{"formula": "BeGaAlSe4", "sg": "I-4", "xc": "r2SCAN meta-GGA", "ab-plane hole mass [mₑ]": 0.87, "c-axis hole effective mass [mₑ]": 0.91}